First-principles data

W/o-ZrO₂/W stack in short circuit ((001)-oriented Pca2_1 film, (110)-oriented metal), 8 cation planes thick, bcc W strained to fit the film, abrupt single-domain model, polarization counted from cubic fluorite, with 1/2 O added for each outermost cation at its top interface, polarized away from the top interface by r2SCAN+rVV10 (remark: not checked against measurements; includes any change in the interface's reconstruction) -> oxidation energy of the stoichiometric interface (relative to O₂ at 0 K, uncorrected) -4.19 eV per O added